Calculated properties

Task: estimate the PET-OMat-S (machine-learned potential) result for Ti2PtNiSi4 (titanium platinum nickel silicide) (Pm, #6) ((001) biaxial strain, ε = -0.5%).
Answer: energy relative to the unstrained cell 0.486 meV/atom and mean in-plane stress, positive in tension -1.012 GPa

Q: What does PET-OMAD-S (machine-learned potential) give for the Mg-Cu compound MgCu2 (Fd-3m, #227) (-2.25% biaxial strain in (111), no Poisson relaxation)?
A: The energy relative to the unstrained cell is 10.48 meV/atom and the mean in-plane stress, positive in tension is -5.747 GPa.

Task: estimate the PBE+D3(BJ) result for Ga6AlN3As4 (R3m, #160) ((0001) biaxial strain, ε = -1%).
Answer: energy relative to the unstrained cell 1.906 meV/atom and mean in-plane stress, positive in tension -1.757 GPa

Q: What does PET-OMat-S (machine-learned potential) give for a 2D sheet of HfBiCl (hafnium bismuth chloride) (strained +1% along both in-plane axes)?
A: The energy relative to the unstrained cell is 1.790 meV/atom and the mean in-plane stress, positive in tension is 0.843 N/m.

Task: estimate the EAM (force field) result for the Fe-Co-Pt compound Fe6CoPt (P4/mmm, #123) (-2% [110] uniaxial strain).
Answer: energy relative to the unstrained cell 1.868 meV/atom and uniaxial stress, positive in tension -2.542 GPa

Q: What does r2SCAN+D3(BJ)-ATM give for Hf2ZrS6 (hafnium zirconium sulfide) (C2/m, #12) ((001) biaxial strain, ε = -4.5%)?
A: The energy relative to the unstrained cell is 30.97 meV/atom and the mean in-plane stress, positive in tension is -4.980 GPa.

Q: What does PBE give for Zn8S7Se (Pm, #6) (-1.5% [010] uniaxial strain)?
A: The energy relative to the unstrained cell is 1.381 meV/atom and the uniaxial stress, positive in tension is -1.327 GPa.

Q: What does PET-MAD-S 1.6 (machine-learned potential) give for Pb2O3 (lead oxide) (Cmcm, #63) (-2% [100] uniaxial strain)?
A: The energy relative to the unstrained cell is 3.988 meV/atom and the uniaxial stress, positive in tension is -4.160 GPa.

Q: What does PET-OMat-S (machine-learned potential) give for Fe3Pt3PdNi5 (Pm) (+1% uniaxial strain along [100])?
A: The energy relative to the unstrained cell is 0.825 meV/atom and the uniaxial stress, positive in tension is 2.023 GPa.

Q: What does MACE-MPA-0 (machine-learned potential) give for PbCaRu2O6 (lead calcium ruthenium oxide) (I-42m, #121) (uniaxially strained by -3% along [100], zero transverse strain)?
A: The energy relative to the unstrained cell is 7.056 meV/atom and the uniaxial stress, positive in tension is -6.249 GPa.

Task: estimate the SevenNet-l3i5+D3(BJ) (machine-learned potential) result for InGa3AlN5 (indium gallium aluminum nitride) (Cm, #8) (uniaxially strained by +3% along [100], zero transverse strain).
Answer: energy relative to the unstrained cell 10.80 meV/atom and uniaxial stress, positive in tension 9.432 GPa

Q: What does RPBE give for In2Ga2SeTe3 (Fmm2, #42) ((100) biaxial strain, ε = -3%)?
A: The energy relative to the unstrained cell is 7.307 meV/atom and the mean in-plane stress, positive in tension is -1.290 GPa.